{"formula": "ScNb2Si2", "sg": "P4/mbm", "case": "neutral Nb-on-Sc antisite, 30-atom cell, from the pure elements", "xc": "r2SCAN+D3(BJ)+SOC", "energy of formation [eV]": 0.1}
{"formula": "Ta4HfB6", "sg": "P2/m", "xc": "PBEsol", "V/N [A^3/atom]": 11}